Calculated properties

When H_O (one H on an O site) in amorphous In-Ga-Mg oxide with In:Ga:Mg = 1:1:1 (charge state q = 0, hydrogen forming 1.62 and 2.12 Å bonds to Ga and a bond of 2.18 Å to Mg, with its nearest O at 2.48 Å) is calculated with r²SCAN (remark: a learned potential made the glass), the Bader charge of H is -0.49 e.
When a H interstitial (Hᵢ) in HfB₂ in P6/mmm (most stable position, H coordination: 1 B) is calculated with r²SCAN, the Bader charge of H is -0.56 e and the Bader volume of H is 3.4 Å³.
We ran r²SCAN on an added hydrogen atom in amorphous W₄N (in one simulation cell, at the highest saddle point of the most favorable long-range diffusion path, 1.70, 1.77 and 1.80 Å from neighboring W atoms) (remark: a learned potential made the glass) and found that its Bader charge of H is -0.49 e, its rough partial volume of H is 3.4 Å³ and its largest displacement of a host atom (one of W) is 0.20 Å.